Computed values

* GeMo3Nb3Sn in R3, No. 146: vdW-DF3-opt1 E_f -0.21 eV/atom
* Al2OTi6 in Fm-3m, No. 225: vdW-DF-cx (remark: doubtful: it includes the strain energy of another functional's geometry) E_f -0.94 eV/atom
* GeSSe in P6_3mc, No. 186: r2SCAN+rVV10 E_f -0.24 eV/atom
* BiLiO2 in P2_1/m, No. 11: TM (remark: doubtful: it includes the strain energy of another functional's geometry) E_f -1.56 eV/atom
* CIN in R3m, No. 160: DFT-LDA E_f 0.44 eV/atom [experiment: formation enthalpy = 39.71 kcal/mol, or 0.574 eV/atom (298 K)]
* ordered Sn0.5Ge0.25Si0.25P in I-4, No. 82: hybrid DFT (HSE06) (remark: doubtful: it includes the strain energy of another functional's geometry) E_f 0.14 eV/atom
* Sr2CN2H2 in P-3m1, No. 164: hybrid DFT (HSE06) E_f -0.77 eV/atom
* MgP2O6 in C2/m: DFT (r2SCAN) E_f -2.40 eV/atom
* Ag2ScAlSTe3 in P1: MACE-MPA-0 (machine-learned potential) E_f -0.62 eV/atom
* C3Ge3Si5Sn in P3m1, No. 156: rSCAN E_f 0.28 eV/atom
* Mo2NbSe2Te4 in P3m1, No. 156: hybrid DFT (HSE06) (remark: doubtful: it includes the strain energy of another functional's geometry) E_f -0.54 eV/atom
* HfWSeTe3 in Pm: hybrid DFT (HSE06) (remark: doubtful: it includes the strain energy of another functional's geometry) E_f -0.48 eV/atom